Computed values

Sc8As3Se4 in C2/m, No. 12, Ga at the As position (Ga_As) (site 2 of 2), 1 in every 6 substituted; DFT (PBEsol); density of states within about 0.4 eV of the Fermi level 0.462 states/eV per atom
HfTaNb4N6 in P-6m2, No. 187, Bi at the Nb position (Bi_Nb) (site 1 of 2), x_Bi = 6.25%; DFT (r2SCAN); density of states within about 0.4 eV of the Fermi level 0.257 states/eV per atom
CrRh8 in I4/mmm, No. 139; hybrid DFT (HSE06); density of states within about 0.4 eV of the Fermi level 0.747 states/eV per atom
CaCu5-type YbNi5; SOGGA (remark: 4f moments left out); density of states within about 0.4 eV of the Fermi level 1.461 states/eV per atom; spin polarisation near the Fermi level -36.08 %; largest spin moment on one atom 0.461 μB
Ca4MgAu in F-43m, No. 216; DFT (r2SCAN); density of states within about 0.4 eV of the Fermi level 0.860 states/eV per atom
Ba2PtGa in R3m, No. 160, neutral missing Ga atom (v_Ga), calculated in a cell of 28 atoms; DFT (PBEsol); density of states within about 0.4 eV of the Fermi level 0.878 states/eV per atom
MoCo2Al in Fm-3m, neutral Co-on-Mo antisite, 32-atom cell; DFT (PBEsol); density of states within about 0.4 eV of the Fermi level 0.950 states/eV per atom; spin polarisation near the Fermi level -5.34 %; largest spin moment on one atom 1.646 μB
Zr2PtPdCu2In2 in P-4m2, No. 115, neutral antisite Zr on the Pt sublattice (Zr_Pt), calculated in a cell of 32 atoms; DFT (r2SCAN); density of states within about 0.4 eV of the Fermi level 0.519 states/eV per atom
TiSn3NbS10 in P3m1, No. 156, neutral antisite S on the Sn sublattice (S_Sn) (site 1 of 3), calculated in a cell of 45 atoms; HSEsol; density of states within about 0.4 eV of the Fermi level 0.171 states/eV per atom
Ba2As in I4/mmm, No. 139; DFT (r2SCAN); density of states within about 0.4 eV of the Fermi level 0.526 states/eV per atom
La5Ag2Sb in I4/mcm, No. 140, Cu at the Ag position (Cu_Ag), 1 in every 8 substituted; HSE12; density of states within about 0.4 eV of the Fermi level 0.778 states/eV per atom
TiNbMo2 in P4/mmm, Fe substituting for Mo, 1 in 16; hybrid DFT (HSE06); density of states within about 0.4 eV of the Fermi level 0.915 states/eV per atom
α′-Ag3In in Pm-3m, No. 221, Hg at the In position (Hg_In), 1 in every 8 substituted; DFT (PBEsol) (remark: doubtful); density of states within about 0.4 eV of the Fermi level 0.306 states/eV per atom
FePtNi2 in I4/mmm, No. 139, neutral missing Pt atom (v_Pt), calculated in a cell of 32 atoms; DFT (r2SCAN); density of states within about 0.4 eV of the Fermi level 0.679 states/eV per atom; spin polarisation near the Fermi level -58.75 %; net spin moment of the cell 39.78 μB; largest spin moment on one atom 3.321 μB
Ta3WIr4 in Pmmm, No. 47, Pd at the Ir position (Pd_Ir) (next to 4 Ir, 6 Ta and 2 W), 1 in every 16 substituted; r²SCAN+SOC; density of states within about 0.4 eV of the Fermi level 0.603 states/eV per atom
Sc2ZnAl3 in Pmm2, No. 25; MVS; density of states within about 0.4 eV of the Fermi level 0.426 states/eV per atom
Fe2Si in P4/mmm; DFT (r2SCAN); density of states within about 0.4 eV of the Fermi level 0.531 states/eV per atom; spin polarisation near the Fermi level -35.35 %; largest spin moment on one atom 2.864 μB
Ca2BiAs in P4/mmm, No. 123, Sn at the Bi position (Sn_Bi), 1 in every 8 substituted; optB88-vdW; density of states within about 0.4 eV of the Fermi level 0.448 states/eV per atom
Co4PtNiAl2 in C2/m, No. 12, neutral missing Co atom (v_Co) (next to 4 Al, 4 Co, 3 Ni and 1 Pt), calculated in a cell of 32 atoms; DFT (LDA); density of states within about 0.4 eV of the Fermi level 1.208 states/eV per atom; spin polarisation near the Fermi level -41.90 %; net spin moment of the cell 18.94 μB; largest spin moment on one atom 1.266 μB
RhPdNi2Ge2 in P4mm, No. 99, neutral antisite Pd on the Ge sublattice (Pd_Ge) (next to 4 Ni, 4 Pd and 1 Rh), calculated in a cell of 24 atoms; HISS; density of states within about 0.4 eV of the Fermi level 0.428 states/eV per atom
Ti2MnPt2PdAl2 in P-4m2, No. 115, neutral missing Pt atom (v_Pt) (next to 4 Al, 4 Pd and 4 Ti), calculated in a cell of 32 atoms; hybrid DFT (HSE06); density of states within about 0.4 eV of the Fermi level 0.279 states/eV per atom
C14 Laves phase TaCo2; r²SCAN+rVV10; density of states within about 0.4 eV of the Fermi level 1.236 states/eV per atom; spin polarisation near the Fermi level -15.78 %; largest spin moment on one atom 1.665 μB
Hf6ZrCN6 in Cm, No. 8, O at the N position (O_N) (site 2 of 6), 1 in every 18 substituted; DFT (r2SCAN); density of states within about 0.4 eV of the Fermi level 0.270 states/eV per atom
TiIrCuAl in F-43m, No. 216; DFT (PBEsol); density of states within about 0.4 eV of the Fermi level 0.652 states/eV per atom
IrRhPd in P-3m1, neutral Rh vacancy, 54-atom cell; DFT (PBEsol); density of states within about 0.4 eV of the Fermi level 1.252 states/eV per atom
TiNb3C2P2 in P3m1, No. 156, S at the P position (S_P) (next to 3 Nb and 3 Ti), 1 in every 8 substituted; rev-vdW-DF2; density of states within about 0.4 eV of the Fermi level 0.313 states/eV per atom
Ta3Si2 in P4/mbm, No. 127, As at the Si position (As_Si), 1 in every 12 substituted; DFT (r2SCAN); density of states within about 0.4 eV of the Fermi level 0.506 states/eV per atom
Ti6PdBi in Pm-3; vdW-DF-cx; density of states within about 0.4 eV of the Fermi level 1.162 states/eV per atom
CoPtNiAl3 in P4/mmm; DFT (PBEsol); density of states within about 0.4 eV of the Fermi level 0.445 states/eV per atom
Cr3Si-type Nb3Rh, Pd at the Nb position (Pd_Nb), 1 in every 24 substituted; DFT (r2SCAN); density of states within about 0.4 eV of the Fermi level 0.834 states/eV per atom
W2Ru6Si3Ge in I4mm; DFT (PBEsol); density of states within about 0.4 eV of the Fermi level 0.444 states/eV per atom; energy of mixing from WRu3Si2 and WRu3Ge2 in the P4/mmm structure 9.312 meV/atom
WMo2VSe8 in Pmm2, No. 25; optB88-vdW; density of states within about 0.4 eV of the Fermi level 0.377 states/eV per atom